First-principles data

[r2SCAN] KAc₂AlO₅ [I4/mcm, no. 140]: shortest Al–O bond length = 1.77 Å, shortest Ac–O bond length = 2.47 Å, shortest K–O bond length = 2.76 Å
[r²SCAN+rVV10] CuInTiTe3 [P21/m]: colour parameter L* = 74, a* = 2, CIELAB yellow-blue coordinate b* = 5, CIELAB chroma C* = 5
[r²SCAN+rVV10] BaAgPuTe₃ [Cmcm, no. 63]: electron effective mass mn* (density of states) = 6.6 m_0, effective density of states for electrons at T = 300 K = 4.3e+20 per cm³, spacing of the two lowest conduction bands in the spin channel of the CBM = 0.00 eV, ΔE from CBM to opposite-spin CBM = 0.80 eV, hole effective mass mp* = 0.63 m_0, density of states effective mass of holes = 0.40 m_0
[r²SCAN+rVV10] KTmCl₄ [C2/c, no. 15]: electron effective mass me* at 4° from c = 1.4 m_0, electron effective mass at 4° from the normal to the bc plane = 7.8 m_0, electron effective mass along b = 8.4 m_0
[r2SCAN] Sr₂Cu₂ZrS₅ [C2/m, no. 12]: second-order elastic constant C46 = 8.4 GPa
[r²SCAN+rVV10] CdH₁₀C₈O₁₂ [P1̄, no. 2]: ΔHf = -0.83 eV per atom
[r2SCAN] HfNi15Sb4 [P4/mmm]: ΔHf = -0.17 eV per atom
[r2SCAN] Sr₂Ir₃InGa₄ [P4̄m2, no. 115]: colour parameter L* = 80, a* = 2, CIELAB yellow-blue coordinate b* = 0.00, CIELAB chroma C* = 2
[r2SCAN] TaSnSb [Fddd, no. 70]: DOS at EF with SOC = 0.41 per eV per atom
[r2SCAN] CaCu₂Ga₅ [Immm, no. 71]: imaginary part of the interband dielectric function at 0.5 eV = 42, imaginary part of the interband dielectric function at 0.75 eV = 44, imaginary part of the interband dielectric function at 1 eV = 40, imaginary part of the interband dielectric function at 1.25 eV = 37, imaginary part of the interband dielectric function at 1.5 eV = 45, imaginary part of the interband dielectric function at 2 eV = 39
[r2SCAN] ScRuPdGa [F-43m]: real relative permittivity (n² − k²) at 633 nm = 1.3, imaginary part of the relative permittivity at 633 nm = 16
[r2SCAN] Ca4Au3Bi [I4/mmm]: Bi quadrupolar coupling constant CQ (absolute value) = 138 MHz, highest pure quadrupole resonance frequency of bismuth = 22.9 MHz
[r²SCAN+rVV10] RbAgHfTeSeS [P2₁/m, no. 11]: V/N = 26.8 Å³ per atom
[r2SCAN] CuPdS2 [Pmna]: imaginary part of the interband dielectric function at 0.5 eV = 8.8, imaginary part of the interband dielectric function at 0.75 eV = 7.0, imaginary part of the interband dielectric function at 1 eV = 4.6, imaginary part of the interband dielectric function at 1.25 eV = 6.5, imaginary part of the interband dielectric function at 1.5 eV = 14, imaginary part of the interband dielectric function at 2 eV = 11
[r2SCAN] SrZnAl [Pnma]: real relative permittivity (n² − k²) at 633 nm = -1.5, imaginary part of the relative permittivity at 633 nm = 28
[r²SCAN+rVV10] C6H12CaN4O9S2 [P-1]: E_above_hull = 192 meV/atom, atomisation energy per atom = 4.53 eV per atom, volumetric mass density = 1.97 g/cm^3